Computed values

[DFT-r2SCAN] InSbO4 (Cmmm): calculated direct band gap = 1.42 eV
[DFT-HSE06] NaYF4 (P3): calculated direct band gap = 9.95 eV
[DFT-HSE06] BaFeH8 (P4/nmm): calculated direct band gap = 3.89 eV
[DFT-HSE06] LiBaLaWO6 (P1): calculated direct band gap = 4.74 eV, calculated band gap including spin-orbit coupling = 4.67 eV, theoretical density = 7.16 g/cm3, energy above the convex hull of competing phases = 27 meV per atom
[DFT-HSE06] YAlO3 (Pnma): calculated direct band gap = 7.45 eV, theoretical density = 5.37 g/cm3, energy above the convex hull of competing phases = 7 meV per atom; vs expt.: density = 5.35 g/cm³ (orthorhombic, single crystal, undoped)
[DFT-HSE06] TlAuI2 (Pnnm): calculated direct band gap = 3.31 eV, theoretical density = 5.91 g/cm3, energy above the convex hull of competing phases = -9 meV per atom
[DFT-HSE06] BaNiC2 (I-4m2): calculated direct band gap = 1.16 eV
[DFT-HSE06] Ba4AsCl5 (Immm): calculated direct band gap = 2.24 eV
[DFT-HSE06] LiBC (F-43m): calculated direct band gap = 4.99 eV, theoretical density = 2.67 g/cm3, energy above the convex hull of competing phases = 603 meV per atom
[DFT-PBE] BaTe2O7 (Imma): calculated direct band gap = 0.91 eV
[DFT-HSE06] tetragonal LiYbF4: calculated direct band gap = 6.73 eV
[DFT-HSE06] Rb3P2Br9 (P-3m1): calculated direct band gap = 2.04 eV
[DFT-r2SCAN] BaAg2Hg2S4 (P4/nbm): calculated direct band gap = 1.91 eV
[DFT-HSE06] Cu3BSe3 (R3c): calculated direct band gap = 1.71 eV
[r2SCANh] Cs2PoBr6 (Fm-3m): calculated direct band gap = 3.63 eV, theoretical density = 4.58 g/cm3; vs expt.: density = 4.75 g/cm³ (face-centered cubic)
[DFT-HSE06] Sr4GeSb4 (P-43n): calculated direct band gap = 0.74 eV